Relaxed structures from a DFT study of a Ga vacancy near the interface of Al2SiO5 on GaN(0001)

They can include metastable forms and reference structures, such as a clean host or a free molecule. Learned potentials proposed many of the starting structures, and made any amorphous part.

A periodic cell (Al60Ga149H8N150O152Si30, charge +1), relaxed in HSE06:
549
Lattice="11.037 11.47 0 -11.92 11.47 0 0.5053 -0.5656 23.5528" pbc="T T T"
N -10.484 10.136 0.046
N 0.993 10.137 0.049
N -8.335 12.394 0.035
N 3.144 12.397 0.036
N 0.468 1.665 0.065
N 2.692 3.963 0.092
N -3.404 5.552 0.083
N -1.196 7.846 0.074
N -4.241 8.602 0.053
N 7.235 8.604 0.056
N -2.098 10.869 0.081
N 9.38 10.876 0.076
N 0.026 13.134 0.064
N 2.256 15.433 0.094
N -3.846 17.02 0.084
N -1.633 19.318 0.064
Ga 3.628 7.541 0.52
Ga 5.843 9.841 0.549
Ga -3.461 12.192 0.491
Ga 8.016 12.199 0.492
Ga -6.537 12.958 0.492
Ga 4.94 12.968 0.495
Ga -4.35 15.192 0.53
Ga 7.131 15.203 0.546
Ga 3.198 19.005 0.534
Ga -0.795 3.004 0.646
Ga 1.417 5.298 0.632
Ga -1.606 6.006 0.618
Ga -4.784 6.823 0.628
Ga -5.629 9.831 0.561
Ga -8.66 10.554 0.591
Ga 2.814 10.559 0.591
Ga -1.235 14.473 0.642
Ga -7.416 15.976 0.569
Ga 4.068 15.986 0.581
Ga 0.98 16.768 0.627
Ga -2.037 17.477 0.598
Ga -5.227 18.295 0.61
Ga 0.583 8.334 0.661
Ga -2.544 9.081 0.726
Ga -11.81 11.381 0.716
Ga -0.334 11.381 0.718
Ga -9.678 13.661 0.691
Ga 1.8 13.664 0.692
Ga 0.148 19.803 0.655
Ga -2.976 20.556 0.709
N -3.88 3.739 2.516
N -7.861 7.562 2.533
N 3.611 7.569 2.524
N -5.631 9.879 2.528
N 5.84 9.885 2.519
N -3.45 12.156 2.478
N 8.028 12.158 2.48
N -6.524 12.912 2.478
N 4.953 12.917 2.479
N -4.326 15.2 2.501
N -7.41 15.959 2.543
N -0.79 2.98 2.593
N 1.429 5.296 2.587
N -1.653 6.039 2.575
N -4.756 6.809 2.585
N 0.561 8.334 2.595
N -2.533 9.099 2.642
N -8.72 10.617 2.555
N 2.755 10.62 2.558
N -11.824 11.378 2.635
N -0.348 11.38 2.636
N -9.628 13.661 2.616
N 1.849 13.664 2.617
N -1.233 14.451 2.592
N 4.069 15.969 2.553
N 0.988 16.766 2.581
N -2.087 17.513 2.557
N -5.196 18.277 2.598
N 0.123 19.803 2.59
N -2.967 20.571 2.629
Ga 4.94 6.286 3.114
Ga -3.868 16.986 3.122
Ga 0.527 1.702 3.246
Ga -2.569 2.47 3.171
Ga 2.748 3.994 3.19
Ga -0.337 4.767 3.213
Ga -3.434 5.525 3.181
Ga -6.532 6.289 3.169
Ga 1.882 7.064 3.23
Ga -1.207 7.816 3.231
Ga -4.324 8.591 3.204
Ga 7.156 8.597 3.151
Ga -7.398 9.338 3.174
Ga 4.075 9.344 3.167
Ga -10.472 10.117 3.232
Ga 1.001 10.117 3.235
Ga -2.129 10.896 3.222
Ga 9.351 10.901 3.217
Ga -5.205 11.653 3.165
Ga 6.271 11.662 3.162
Ga -8.276 12.392 3.193
Ga 3.201 12.398 3.194
Ga 0.086 13.171 3.247
Ga -3.01 13.932 3.164
Ga -6.089 14.692 3.15
Ga 5.392 14.701 3.159
Ga 2.312 15.468 3.191
Ga -0.772 16.237 3.204
Ga 1.447 18.532 3.229
Ga -1.641 19.288 3.219
N -2.555 2.465 5.13
N -3.43 5.524 5.14
N 4.717 6.225 5.055
N -6.53 6.291 5.13
N 7.215 8.838 5.084
N -7.406 9.351 5.14
N 4.063 9.36 5.142
N -5.2 11.648 5.13
N 6.275 11.668 5.13
N -2.992 13.918 5.127
N -6.09 14.689 5.12
N 5.394 14.706 5.12
N -3.685 16.814 5.054
N 0.537 1.698 5.192
N 2.736 3.981 5.154
N -0.334 4.76 5.16
N 1.861 7.066 5.18
N -1.213 7.828 5.178
N -4.322 8.592 5.157
N -10.487 10.124 5.182
N 0.985 10.123 5.184
N -2.113 10.886 5.169
N 9.372 10.902 5.168
N -8.29 12.398 5.154
N 3.188 12.405 5.155
N 0.096 13.166 5.194
N 2.307 15.458 5.151
N -0.761 16.225 5.155
N 1.433 18.533 5.177
N -1.64 19.304 5.174
Ga 0.106 -0.082 5.829
Ga 2.306 2.199 5.81
Ga -0.793 2.979 5.785
Ga -3.88 3.739 5.764
Ga 4.502 4.454 5.795
Ga 1.428 5.271 5.794
Ga -1.663 6.036 5.775
Ga -4.769 6.799 5.765
Ga -7.829 7.568 5.794
Ga 3.61 7.612 5.822
Ga 0.543 8.348 5.827
Ga -2.557 9.097 5.793
Ga 8.984 9.114 5.817
Ga -5.649 9.862 5.786
Ga 5.781 9.911 5.811
Ga -8.719 10.616 5.818
Ga 2.741 10.633 5.82
Ga -0.35 11.382 5.828
Ga -3.438 12.144 5.793
Ga 8.042 12.167 5.793
Ga -6.532 12.906 5.778
Ga 4.943 12.942 5.778
Ga 1.868 13.683 5.809
Ga -1.231 14.445 5.784
Ga -4.341 15.145 5.784
Ga 4.072 15.984 5.769
Ga 1.007 16.741 5.792
Ga -2.042 17.527 5.794
Ga 0.134 19.817 5.826
N -0.784 2.977 7.735
N -3.88 3.734 7.717
N 4.498 4.504 7.733
N 1.434 5.276 7.741
N -1.65 6.039 7.717
N -4.776 6.798 7.716
N -7.834 7.565 7.739
N -2.553 9.095 7.746
N -5.656 9.87 7.74
N 5.812 9.883 7.749
N -3.427 12.155 7.742
N 8.052 12.159 7.742
N -6.54 12.932 7.726
N 4.935 12.939 7.725
N -1.228 14.449 7.734
N -4.326 15.193 7.721
N 4.06 15.984 7.722
N 0.996 16.746 7.739
N -2.081 17.513 7.72
N 0.09 -0.094 7.792
N 2.303 2.201 7.779
N 3.635 7.572 7.752
N 0.561 8.362 7.778
N 8.937 9.1 7.754
N -8.732 10.615 7.782
N 2.743 10.618 7.785
N -0.357 11.377 7.792
N 1.861 13.677 7.778
N 0.125 19.829 7.778
N 6.697 6.803 7.956
Ga -3.43 5.535 8.305
Ga -5.207 11.663 8.346
Ga -3.834 16.967 8.303
Ga 0.52 1.699 8.394
Ga -2.545 2.48 8.373
Ga 2.737 3.997 8.398
Ga -0.332 4.76 8.355
Ga -6.535 6.283 8.398
Ga 4.881 6.266 8.428
Ga 1.869 7.06 8.393
Ga -1.212 7.825 8.361
Ga -4.328 8.58 8.358
Ga 7.162 8.643 8.367
Ga -7.41 9.327 8.427
Ga 4.057 9.336 8.444
Ga -2.132 10.866 8.424
Ga 9.355 10.884 8.429
Ga 6.271 11.687 8.351
Ga -8.281 12.39 8.412
Ga 3.195 12.398 8.411
Ga 0.081 13.168 8.392
Ga -2.98 13.932 8.379
Ga -6.104 14.71 8.379
Ga 5.379 14.725 8.362
Ga 2.313 15.476 8.392
Ga -0.756 16.224 8.36
Ga 1.45 18.529 8.388
Ga -1.639 19.299 8.376
Ga -10.487 10.14 8.473
Ga 0.983 10.142 8.473
N -3.408 5.547 10.229
N -3.846 17.014 10.229
N -2.532 2.493 10.332
N -0.315 4.755 10.304
N 1.887 7.055 10.322
N -1.177 7.812 10.295
N -4.34 8.569 10.297
N 7.137 8.576 10.303
N -5.213 11.698 10.268
N 6.265 11.701 10.27
N -2.973 13.962 10.334
N -6.11 14.736 10.317
N 5.37 14.739 10.308
N -0.754 16.226 10.305
N 1.45 18.524 10.318
N -1.615 19.284 10.304
N 0.5 1.694 10.355
N 2.734 4.004 10.362
N -6.542 6.259 10.356
N 4.922 6.255 10.376
N -7.412 9.298 10.378
N 4.064 9.3 10.388
N -2.173 10.86 10.401
N 9.307 10.861 10.403
N -8.283 12.386 10.38
N 3.195 12.388 10.379
N 0.06 13.165 10.354
N 2.296 15.477 10.359
N -10.503 10.173 10.483
N 0.973 10.173 10.484
Ga -1.652 6.04 10.849
Ga 2.283 2.202 10.889
Ga -3.883 3.796 10.854
Ga -4.762 6.777 10.885
Ga 6.713 6.777 10.884
Ga 0.571 8.325 10.944
Ga -5.637 9.882 10.898
Ga 5.833 9.893 10.907
Ga -6.52 12.932 10.945
Ga 4.958 12.944 10.94
Ga 1.843 13.678 10.886
Ga -4.325 15.259 10.86
Ga -2.086 17.511 10.855
Ga 0.142 19.795 10.945
Ga -0.781 3.008 10.977
Ga 1.424 5.301 10.963
Ga -2.574 9.019 10.997
Ga 8.911 9.024 11.003
Ga -0.439 11.411 11.046
Ga 11.044 11.411 11.049
Ga -3.485 12.184 10.963
Ga 7.994 12.19 10.965
Ga -1.22 14.477 10.979
Ga 4.055 15.979 11.045
Ga 0.99 16.772 10.962
Ga 4.489 4.499 11.058
Ga -7.844 7.52 11.108
Ga 3.621 7.527 11.124
Ga -8.666 10.591 11.113
Ga 2.805 10.599 11.117
H -2.457 8.659 12.481
H -2.917 20.12 12.485
O -5.472 10.348 12.606
O 6.013 10.35 12.613
O 2.231 2.09 12.748
O -3.907 3.831 12.7
O -1.687 5.673 12.691
O -4.63 6.407 12.67
O 0.95 8.188 12.748
O 1.789 13.562 12.745
O -4.351 15.301 12.703
O -2.13 17.141 12.693
O -5.07 17.879 12.667
O 0.513 19.655 12.75
O -3.578 12.56 12.829
O 7.902 12.559 12.83
O -6.468 13.295 12.8
O 5.013 13.295 12.798
O -0.396 0.381 12.898
O -0.374 3.16 12.879
O 4.15 4.158 12.92
O 1.176 5.454 12.86
O 3.553 7.074 12.894
O -8.187 10.449 12.881
O 3.294 10.451 12.88
O -0.838 11.854 12.896
O -0.816 14.632 12.879
O 3.713 15.631 12.915
O 0.734 16.925 12.859
O 3.114 18.538 12.881
Al -4.811 13.734 13.419
Al 6.669 13.737 13.417
Al 0.613 1.781 13.517
Al -0.348 4.833 13.49
Al -3.283 5.432 13.501
Al 0.172 13.251 13.515
Al -0.788 16.304 13.493
Al -3.725 16.901 13.506
Al -8.06 13.707 13.608
Al 3.421 13.712 13.603
Al 2.149 6.642 13.798
Al 1.712 18.115 13.791
Al -2.419 11.66 13.882
Al 9.06 11.66 13.883
O -3.337 10.097 14.001
O 8.146 10.094 14.004
Si -5.022 10.079 14.091
Si 6.461 10.078 14.097
Si 0.55 8.817 14.18
Si 0.111 20.284 14.181
Al -5.119 7.042 14.273
Al 6.357 7.042 14.272
O -10.144 10.194 14.447
O 1.338 10.195 14.447
Si -8.612 10.797 14.379
Si 2.868 10.8 14.378
Si 3.839 16.233 14.445
Si 4.278 4.76 14.45
O -0.985 8.885 14.47
O -1.426 20.342 14.469
O -3.347 7.035 14.608
O -5.527 8.648 14.611
O 5.952 8.647 14.612
O -8.47 12.364 14.647
O 3.011 12.368 14.643
O -3.791 18.503 14.608
O 5.562 5.599 14.827
Al -2.643 8.635 14.841
Al 8.836 8.632 14.846
O 5.12 17.071 14.83
O -2.701 4.482 14.866
O -3.14 15.951 14.868
O 2.954 5.507 15.104
O 1.152 7.534 15.071
O -4.803 13.878 15.089
O 6.678 13.874 15.088
O -7.825 14.719 15.137
O 3.655 14.721 15.133
O 2.514 16.978 15.1
O 0.718 19.003 15.071
O 0.782 1.721 15.188
O -5.436 11.182 15.16
O 6.048 11.181 15.165
O 0.341 13.193 15.186
O -0.278 5.25 15.265
O -0.719 16.723 15.266
O -2.201 12.233 15.457
O 9.28 12.23 15.459
O -7.92 10.284 15.835
O 3.56 10.287 15.834
Si -1.705 4.761 16.028
Si -2.145 16.232 16.031
Al 0.103 6.759 16.434
O -2.863 9.236 16.409
O 8.616 9.234 16.413
Al -0.332 18.23 16.433
Al 1.085 0.842 16.578
Al -6.301 11.094 16.645
Al 5.177 11.096 16.647
Al 0.643 12.315 16.577
Si -5.236 13.909 16.585
Si 6.244 13.909 16.583
Al 3.209 13.872 16.747
O -6.599 12.989 16.841
O 4.881 12.989 16.839
Al -8.271 13.871 16.751
O -1.37 3.376 16.856
O -10.694 10.596 16.884
O 0.784 10.598 16.883
O -1.809 14.85 16.861
O 1.769 3.513 16.972
Al 2.776 5.04 16.97
O -1.774 6.116 16.953
Al -2.421 12.824 17.009
Al 9.057 12.826 17.009
O 1.328 14.986 16.971
Al 2.339 16.512 16.968
O -2.219 17.588 16.955
O -5.316 15.357 17.232
O 6.164 15.357 17.23
O -9.212 12.459 17.305
O 2.267 12.461 17.302
O 1.47 6.188 17.417
O -0.305 8.165 17.386
Al -8.812 10.642 17.385
Al 2.666 10.645 17.383
O 1.03 17.658 17.42
O -0.746 19.635 17.385
O -4.131 13.086 17.537
O 7.348 13.086 17.537
Al 0.232 3.247 17.7
O 4.008 3.885 17.748
O 3.896 6.611 17.701
Al -0.207 14.718 17.703
O 3.569 15.355 17.746
O 3.455 18.077 17.702
O -4.765 6.774 17.751
O 6.712 6.774 17.756
Si -3.326 9.7 17.826
Si 8.152 9.699 17.829
O -4.936 10.134 17.766
O 6.541 10.131 17.768
O -0.169 1.394 17.877
O -0.609 12.865 17.877
Si 0.406 9.433 17.964
Si -0.035 20.902 17.966
Al -3.041 6.734 18.227
O -9.444 9.058 18.188
O 2.035 9.059 18.184
O -7.256 10.8 18.205
O 4.221 10.801 18.205
O -2.541 11.188 18.223
O 8.935 11.187 18.226
Al -3.483 18.203 18.23
Al 2.417 7.328 18.448
Si -6.156 6.893 18.533
Si 5.319 6.896 18.535
Al 1.979 18.797 18.452
Al -6.363 15.551 18.601
Al 5.118 15.55 18.601
O -3.022 8.444 18.811
O 8.454 8.443 18.815
O -0.158 4.1 19.16
Al -6.032 10.055 19.213
Al 5.446 10.059 19.215
O -0.221 10.201 19.202
Al -1.16 11.621 19.246
Al 10.316 11.621 19.248
O -0.596 15.567 19.167
O -0.665 21.671 19.202
O -2.636 5.314 19.271
O -6.509 8.3 19.28
O 4.968 8.301 19.288
O -3.078 16.782 19.273
Al -4.378 13.199 19.396
Al 7.1 13.201 19.396
O -2.313 2.547 19.468
O -2.753 14.014 19.465
O 5.372 5.581 19.561
O -5.722 14.287 19.648
O 5.757 14.287 19.648
O 4.935 17.05 19.559
Si -1.708 4.092 19.663
Si -2.15 15.559 19.664
O -4.815 11.549 19.977
O 6.658 11.55 19.974
O 2.072 6.961 20.051
O 1.631 18.431 20.056
O -0.79 0.902 20.9
O -1.228 12.371 20.898
O -6.125 10.019 21.076
O 5.35 10.022 21.077
O 1.417 2.569 21.321
O -1.346 3.821 21.292
O 2.322 4.726 21.32
O -2.084 7.297 21.315
O -10.175 11.097 21.314
O 1.304 11.097 21.315
O 7.222 13.446 21.35
O -4.256 13.452 21.348
O 0.982 14.038 21.318
O -1.79 15.286 21.293
O 1.884 16.197 21.32
O -2.53 18.776 21.314
O -5.125 7.49 21.357
O 6.349 7.489 21.361
O -8.55 9.041 21.375
O 2.922 9.039 21.374
O -3.441 9.841 21.353
O 8.032 9.844 21.355
O -7.314 14.092 21.42
O 4.17 14.091 21.423
Al -2.04 2.148 21.527
Al -5.812 5.871 21.513
Al 5.656 5.871 21.507
O 0.308 6.036 21.489
Si 2.4 6.356 21.5
O 4.041 6.677 21.519
Al -6.869 8.434 21.532
Al 4.603 8.434 21.524
O 0.23 8.651 21.466
Si -4.721 10.791 21.478
Si 6.752 10.798 21.478
Al -2.48 13.613 21.523
Si -5.682 14.404 21.51
Si 5.8 14.406 21.516
O -5.234 15.949 21.513
O 6.254 15.948 21.51
O -0.151 17.497 21.478
Si 1.976 17.826 21.5
O 3.609 18.148 21.512
O -0.206 20.119 21.46
Al 0.465 4.233 21.587
Al 0.026 15.702 21.576
Al -3.548 8.127 21.707
Al 7.926 8.131 21.703
Al 0.831 0.991 21.76
Al 3.047 3.207 21.799
Si -9.957 9.591 21.824
Si 1.518 9.592 21.826
Al 0.392 12.462 21.76
Al 2.611 14.678 21.801
Si -0.6 7.318 21.872
Si -1.041 18.787 21.86
H -2.938 5.001 22.618
H -1.588 10.223 22.618
H 9.89 10.235 22.612
H -7.883 11.83 22.569
H 3.597 11.836 22.571
H -3.383 16.469 22.618
N -4.741 11.124 23.252
N 6.734 11.129 23.253
N -2.011 1.934 23.428
N 2.31 6.524 23.378
N -2.452 13.399 23.425
N -5.608 14.154 23.416
N 5.874 14.161 23.422
N 1.874 17.993 23.374
N 0.212 4.172 23.525
N -6.004 5.715 23.537
N 5.47 5.715 23.546
N -6.848 8.739 23.499
N 4.626 8.743 23.494
N -0.225 15.639 23.517
